We ran HSE06+SOC on the junction between Al0.875Ga0.125As0.875P0.125 and GaAs0.25P0.6875Sb0.0625 on a (001) GaAs substrate and found that its conduction-band offset (GaAs0.25P0.6875Sb0.0625 minus Al0.875Ga0.125As0.875P0.125) is 0.103 eV, its valence-band offset (Al0.875Ga0.125As0.875P0.125 minus GaAs0.25P0.6875Sb0.0625) is -0.442 eV, its calculated band gap Eg of Al0.875Ga0.125As0.875P0.125 is 1.964 eV and its calculated band gap Eg of GaAs0.25P0.6875Sb0.0625 is 1.625 eV.

We ran a dielectric-dependent hybrid+SOC on β-Al0.25In0.5Ga1.25O3/β-Al0.25In0.25Ga1.5O3 on β-Al0.25In0.5Ga1.25O3(010) and found that its conduction-band offset (β-Al0.25In0.25Ga1.5O3 minus β-Al0.25In0.5Ga1.25O3) is 0.186 eV, its calculated band gap Eg of β-Al0.25In0.5Ga1.25O3 is 4.544 eV and its calculated band gap Eg of β-Al0.25In0.25Ga1.5O3 is 4.806 eV.

We ran HSE06+SOC on the junction between HgMgTe (50% Hg) and CdTe on a (001) CdTe substrate and found that its conduction-band offset (CdTe minus Hg0.5Mg0.5Te) is 0.152 eV, its valence-band offset (Hg0.5Mg0.5Te minus CdTe) is -0.050 eV, its calculated band gap Eg of Hg0.5Mg0.5Te is 1.164 eV and its calculated band gap Eg of CdTe is 1.266 eV.

We ran HSE06+SOC on the junction between GaAs and Al0.875Ga0.125P0.8125Sb0.1875 on a (001) GaAs substrate and found that its conduction-band offset (Al0.875Ga0.125P0.8125Sb0.1875 minus GaAs) is -0.138 eV, its valence-band offset (GaAs minus Al0.875Ga0.125P0.8125Sb0.1875) is 0.445 eV, its calculated band gap Eg of GaAs is 1.304 eV and its calculated band gap Eg of Al0.875Ga0.125P0.8125Sb0.1875 is 1.611 eV.